1. substitutional Ni at the Mo site 1.7 Å below the Si-terminated (10-11) surface of hexagonal MoSi2: rev-vdW-DF2 height of Ni above the clean surface's top atoms -2.04 Å, displacement of Ni from the lattice site 0.38 Å, distance from Ni to the nearest Si 2.35 Å, Bader charge of Ni -0.31 e, largest displacement of a host atom 0.34 Å
2. Ir(111), with a quarter layer of O in fcc hollows (2×2), band of the skeletal bend at CH bonded to two C and Ru (mixed with the antisymmetric Ru-C stretch of CH bonded to two C and Ru; the 3rd highest in wavenumber of 3 such; 2 modes per cell) at the reacting site after the step Ru(EtCp)2 → C14H17Ru* + H* (Ru(EtCp)2 dissociates at a C-H bond of an ethyl's CH3), 1.0 nm² cell: r2SCAN+rVV10 (remark: the product may have lower forms) share of the named motion in the band 58 %
3. monoclinic zirconium dioxide (#14), niobium-on-zirconium substitution adjacent to a missing oxygen atom, charge 0, spin 1/2, on the O site with 4 Zr at a mean 2.21 Å, about C1 symmetry, nucleus: Zr with 7 O at 2.05 to 2.27 Å, 3.57 Å from the atom with the most spin: PBEsol on HSE06 geometries (remark: not checked against measurements) quadrupole coupling eQVzz/h of ⁹¹Zr -22.1 MHz
4. Si (silicon), platinum on a lattice site adjacent to selenium on a lattice site, charge +1, spin 1/2, about C1 symmetry, nucleus: Si with 3 Si at 2.33 to 2.37 Å and 1 Pt at 2.34 Å, 2.34 Å from the atom with the most spin: PBEsol on HSE06 geometries (remark: sensitive to the k-mesh; rough, as it's sensitive to the k-mesh; the isotropic part lacks core polarization) isotropic ²⁹Si hyperfine coupling a -29.5 MHz, axial ²⁹Si hyperfine coupling b (A∥ = a + 2b) -9.71 MHz
5. HfO2 on Si(001), Si atom (bonded to 1 O at 1.60 Å and 3 Si at 2.33 to 2.53 Å; bonded to the added O; 0.5 Å into the Si from the interface) at a Si dangling bond (backed by three Si) with added O (charge -1; 0.1 Å into the amorphous HfO2 from the interface) in a stack: HSE06 (remark: one small model of the interface) intrinsic-atomic-orbital (IAO) charge of Si (ground state) 0.60 e
6. alpha-aluminum oxide (#167), calcium-on-aluminum substitution adjacent to a zirconium-on-aluminum substitution, charge +1, spin 1/2, about C1 symmetry, nucleus: Ca with 6 O at 2.06 to 2.40 Å, part of the defect, 4.08 Å from the atom with the most spin: DD-PBE0 on HSE06 geometries quadrupole coupling eQVzz/h of ⁴³Ca -5.91 MHz, net spin on the atom (in its Voronoi cell) 0.015 electrons
7. NiSi (Pnma), free-standing 3 nm thick (010) film, 18 atomic layers, with 3.5 H atoms/nm² adsorbed in an ordered layer on the top face: RPBE on rescaled r2SCAN geometries (remark: not checked against measurements) adsorption energy per H atom (against ½ H2, negative if bound, without zero-point energy) -0.36 eV
8. O interstitial near the o-Hf0.5Zr0.5O2(100)/a-SiO2 interface, 0.8 Å into the amorphous SiO2 from interface 2, bonded to 1 O + 1 Si at charge +2, bonded to 1 Hf + 2 Si at charge -2: TASK (remark: one site in one model; the same calculation in HSE06 missed its lab check) effective correlation energy U (charge 0) 1.61 eV